First-principles data

Task: estimate the WC result for Ag4 Co1 Fe3 Pt4 in Pmm2.
Answer: net magnetization 1.1 Bohr magnetons per atom

Q: What does rev-vdW-DF2 give for Se1 Te1 W1 in P6̄m2 ((0001) plane strained biaxially by -0.75%)?
A: The mean atomic volume is 23 Å³ per atom.